First-principles data

Ca6Mg3AgAu2 [Cmmm] by PBEsol → average volume per atom 26.5 A^3/atom